[DFT (r2SCAN)] Mg5ZnO6 (P31m): direction-averaged lattice contribution to the thermal conductivity at 300 K = 35.34 W/mK, lattice thermal conductivity perpendicular to the c axis at 300 K = 31.61 W/mK, lattice thermal conductivity in the c direction at 300 K = 42.81 W/mK, orientation-averaged phonon thermal conductivity at 300 K for isotopically pure material = 37.83 W/mK
[DFT-PBEsol] WMoRu4Ag2 (Amm2): room-temperature resistivity = 62 μΩ cm
[hybrid DFT (HSE06)] HfSeH2 (R3m): theoretical minimum direct band gap = 1.322 eV
[HSE06+D3] YHBrI (No. 186), +1% uniaxial strain along [0001]: theoretical minimum direct band gap = 4.282 eV, elastic strain energy = 0.055 meV per atom, uniaxial normal stress (compression negative) = 0.151 GPa